Calculated properties

According to r²SCAN, the (110) surface of SrCaAg2 in P4/mmm (5.3 Å film) has a work function of 2.49 eV.
At the r²SCAN level, the (100) surface plane of orthorhombic RuWO$_5$ in Pmma (7.7 Å thick film) shows a work function of 4.57 eV.
According to PBEsol, the (10$\bar{1}$0) surface plane of hexagonal Zr$_3$MnAl$_3$Si$_2$ in P$\bar{6}$2m (17.0 Å thick film) has a work function of 3.69 eV.
At the r²SCAN level, a (110)-oriented film of HfPd$_2$Sn (t ≈ 9 Å, outermost Hf atoms replaced with Ti) shows a work function of 4.36 eV.
According to r²SCAN, the (11$\bar{2}$0) surface plane of hexagonal HfMoN$_2$ in P$\bar{6}$m2 (5.9 Å thick film) has a work function of 4.01 eV.
According to HSE12s, the (101) surface plane of tetragonal Nb$_4$SiBi$_2$ in I4/mcm (11.1 Å thick film) has a work function of 3.95 eV.
At the AM05 level, the (001) surface plane of monoclinic Ta$_2$RuPt in C2/m (4.8 Å thick film) shows a work function of 4.58 eV.
At the HSE06 level, the (100) surface plane of tetragonal Sc$_2$MnGe$_2$ in P4/mbm (13.0 Å thick film) (remark: not the ground state) shows a work function of 3.28 eV.
According to r²SCAN, the (110) surface plane of tetragonal MnFe$_2$Ni in P4mm (5.2 Å thick film) has a work function of 4.46 eV.
According to r²SCAN, the (010) surface plane of orthorhombic FePd$_5$ in Cmmm (11.4 Å thick film) has a work function of 4.86 eV.
According to HSE06, the (001) surface of SrMgGe3 in Cmcm (4.0 Å film) has a work function of 3.76 eV.
At the r²SCAN level, the (100) surface plane of monoclinic Pd$_3$Au$_2$AgSn$_6$ in C2/m (6.6 Å thick film) shows a work function of 4.54 eV.
According to BLYP, the (100) surface of Cr5Al in Cmmm (8.2 Å film) (remark: doubtful) has a work function of 4.15 eV.
According to optB88-vdW, the (110) surface plane of tetragonal Zr$_2$AuAg in P4mm (9.8 Å thick film) has a work function of 4.42 eV.
At the PBEsol level, the (10$\bar{1}$0) surface plane of C14 HfFe$_2$ (8.4 Å thick film) shows a work function of 3.80 eV.
At the r2SCAN+rVV10 level, the (100) surface of Sc3SnO in P4/mbm (6.2 Å film) shows a work function of 2.70 eV.